DFT results

With HSE06, we obtain for a sheet of GeTiO3 [R-3] (2 layers) an electron affinity of 3.51 eV. With PBEsol+D3(BJ), we obtain for the (100) surface of Cd5Se3Te2 [#44] (film 9.0 angstroms in thickness) an electron affinity of 4.15 eV.